Computed values

We ran RPBE on the (111) surface plane of YIr$_2$B$_2$ (space group Fddd) and found that its energy of CH4's fragments side by side in RPBE is 0.12 eV.
We ran RPBE on the (001) surface plane of Pt$_4$TlAs$_4$P$_2$ (space group Cc) (remark: on the first side of (001), nearest to Pt) and found that its energy of CH4's fragments side by side in RPBE is 1.31 eV.
When the (201) surface plane of Th$_2$Ir$_2$In (space group P4/mbm) is calculated with RPBE (remark: on (201), nearest to Ir and Th), the energy of CH4's fragments side by side in RPBE is 0.62 eV.
We ran RPBE on the (10$\bar{1}$0) surface plane of NiPtSn$_2$ (space group P$\bar{3}$m1) (remark: on (10−10), nearest to Ni) and found that its energy of CH4's fragments side by side in RPBE is 1.75 eV.
When the (201) surface of Zr2Ir2In (space group P4/mbm) is calculated with RPBE, the energy of CH4's fragments side by side in RPBE is 0.08 eV.
We ran RPBE on the (011) surface of GdNiGe (space group Pnma) and found that its energy of CH4's fragments side by side in RPBE is -0.05 eV.
When the (11$\bar{2}$1) surface plane of NiRhGe (space group P$\bar{6}$2m) is calculated with RPBE (remark: on the NiGe side of (11−21), nearest to Ni), the energy of CH4's fragments side by side in RPBE is 0.43 eV.
When the (0001) surface of Hf4MoC3N2 (space group R-3m) is calculated with RPBE, the energy of CH4's fragments side by side in RPBE is -0.92 eV.
When the (10-10) surface of LaNi2Ga3 (space group P6/mmm) is calculated with RPBE, the energy of CH4's fragments side by side in RPBE is 0.67 eV.